Computed values

ZnMg [Amm2, no. 38] by DFT (r2SCAN) -> electronic density of states near the Fermi level (within about 0.4 eV) 0.278 states/eV per atom
ZrTi3N4 [P4/mmm], (110) surface, 6.5 Å film by MACE-MPA-0 (machine-learned potential) -> surface formation energy 1.3 J m-2
ZnCdO2(11-20) surface [P3m1, no. 156], film thickness 5.2 Å by DFT (PBE) -> surface formation energy 0.7 J m-2
Al3Co [Pm-3m], (111) surface, 6.5 Å film by DFT (PBE) -> work function φ 4.4 eV